1. Sr3AuSn3 (P-1), neutral Sn vacancy (next to 2 Sn), 28-atom cell: HSE06 average DOS within approximately ±0.4 eV of the Fermi level 0.311 states/eV per atom
2. tetragonal NbAu6Zn intermetallic (P4/mmm): LDA average DOS within approximately ±0.4 eV of the Fermi level 0.834 states/eV per atom
3. tetragonal La2Ag3CuAl4 intermetallic (P-4m2): MS-B86bl average DOS within approximately ±0.4 eV of the Fermi level 0.626 states/eV per atom
4. tetragonal MgSc2Sn intermetallic (P4/mmm): PBEsol average DOS within approximately ±0.4 eV of the Fermi level 0.956 states/eV per atom
5. monoclinic hafnium niobium titanium carbide Hf3Nb3TiC7 (Cm), neutral vacancy on the Hf sublattice (site 3 of 3), periodic cell with 42 atoms: HSE12s average DOS within approximately ±0.4 eV of the Fermi level 0.198 states/eV per atom
6. ZrNbCo4 (F-43m), Sc substituting for Zr, 1 in 4: r²SCAN average DOS within approximately ±0.4 eV of the Fermi level 1.101 states/eV per atom, spin polarisation of the electronic states near the Fermi level 4.65 %, M_tot per cell 20.2 Bohr magnetons, highest spin moment of any atom 1.477 Bohr magnetons
7. Ti6PtNiSi8 (Pm), neutral Ti vacancy (site 3 of 6), 32-atom cell: HSE06 average DOS within approximately ±0.4 eV of the Fermi level 0.390 states/eV per atom
8. Ni4AuGa3 (P4/mmm), neutral Ni-on-Ga antisite (site 2 of 3), 32-atom cell: PBEsol average DOS within approximately ±0.4 eV of the Fermi level 0.581 states/eV per atom
9. hexagonal HfAuIn intermetallic (P-6m2), Al at the In position, 1 in every 12 substituted: HISS (remark: doubtful) average DOS within approximately ±0.4 eV of the Fermi level 0.352 states/eV per atom
10. V3W2Al (P4/mmm): HSE06 (remark: doubtful: the average over energy may be far from the value at the Fermi level itself, and can even change the other way) average DOS within approximately ±0.4 eV of the Fermi level 0.526 states/eV per atom
11. orthorhombic calcium palladium silver antimonide Ca2Pd3AgSb4 (C222), Co at the Pd position (5-fold site), 1 in every 9 substituted: PBEsol average DOS within approximately ±0.4 eV of the Fermi level 0.406 states/eV per atom
12. orthorhombic WPd2 intermetallic (Immm), neutral Pd-on-W antisite defect, periodic cell with 27 atoms: r²SCAN-L average DOS within approximately ±0.4 eV of the Fermi level 0.659 states/eV per atom